Simulation summary

- Zn3NiS5 (P2_1, monoclinic): r2SCAN+rVV10 E_f -0.69 eV/atom
- Ca2Au2O3 (Cmcm, orthorhombic): r²SCAN E_f -1.83 eV/atom
- CaLa2ZrSe6 (Pnnm, orthorhombic): r²SCAN E_f -2.08 eV/atom
- Zr3C (P-3m1, trigonal): r²SCAN E_f -0.48 eV/atom
- Mg3W2H18 (R-3c, rhombohedral): r2SCANh E_f -0.15 eV/atom
- Ti6Ge (P-6m2, hexagonal): r²SCAN E_f -0.25 eV/atom
- Gd2IrO5 (P4/ncc, tetragonal): r²SCAN E_f -2.66 eV/atom
- LiBa2InO4 (I-4, tetragonal): r2SCANh E_f -2.26 eV/atom
- NiMo6Te6 (C2/m, monoclinic): r2SCAN+rVV10 E_f -0.21 eV/atom
- Ir3Pt2P2 (C2/m): r2SCAN+rVV10 E_f -0.40 eV/atom
- BaFe2GeSe6 (P-1, triclinic): r²SCAN E_f -0.74 eV/atom
- ZrMo2O6 (P2_1/c, monoclinic): r²SCAN E_f -2.63 eV/atom
- zinc selenogallate (ZnGa2Se4) (P2_1/m, monoclinic): r2SCAN+rVV10 E_f -0.68 eV/atom
- CaTh2Sc (Pmmn, orthorhombic): r²SCAN E_f 0.06 eV/atom
- Mn2Ni3Si3 (Im-3m): r²SCAN E_f -0.34 eV/atom
- Mg9N2Te6 (Fm-3m): r2SCAN+rVV10 E_f -0.96 eV/atom
- Mg4Co8Si16O39(OCN)F9 (P1): r2SCAN+U+rVV10 E_f -2.73 eV/atom
- ThFeAsN (P4/nmm, tetragonal): r²SCAN E_f -1.25 eV/atom
- Y2MnBBi (Cm, monoclinic): r2SCAN+rVV10 E_f -0.59 eV/atom
- Sc2Sn3N4 (P3m1, trigonal): r2SCAN+rVV10 E_f -0.95 eV/atom
- LaAl4Si3 (P-1, triclinic): r²SCAN E_f -0.19 eV/atom
- MnP-type FeP (Pnma): r²SCAN E_f -0.45 eV/atom; vs experiment: formation enthalpy = -0.607 eV/atom (298 K)
- LaNb3Ga2B4 (P2/c): r²SCAN E_f -0.79 eV/atom
- Sc3WN5 (C2/c, monoclinic): r²SCAN E_f -1.49 eV/atom
- MgAu2S2 (I4_1/a, tetragonal): r2SCAN+rVV10 E_f -0.47 eV/atom
- NbCo2As3 (Pmn2_1, orthorhombic): r2SCAN+rVV10 E_f -0.41 eV/atom
- Cu2NiO3 (P2/c, monoclinic): r2SCAN+U E_f -0.94 eV/atom
- Zr2GeN4 (I-42d): r²SCAN E_f -1.15 eV/atom
- chlorine trifluoride (ClF3) (Cmc2_1, orthorhombic): rev-vdW-DF2 E_f -0.72 eV/atom
- Bi2Te3-type In2Te3 (R-3m), no spin: r2SCAN+rVV10 E_f -0.37 eV/atom; vs experiment: In2Te3 (F-43m): formation enthalpy = -0.408 eV/atom (298 K)
- Ga2TiS4 (P-3m1, trigonal): r2SCAN+rVV10 E_f -1.03 eV/atom
- YBiCoS5 (P21): r2SCAN+rVV10 E_f -0.99 eV/atom